Simulation summary

transition-state theory on r2SCAN+rVV10 predicts that tetrakis(dimethylamido)hafnium adsorbed on a full inhibitor layer of butanethiol (bound by BuSH → C4H9S* + ½ H2; 5.9 per nm²), less one molecule per cell, on bare Mo(110) (1.54 nm² cell, gas at 10 Pa) (remark: not checked against measurements; with estimated vibrations) has a log₁₀ of the equilibrium fractional surface coverage of the undissociated molecule at 250 °C, reactions excluded of -10.6.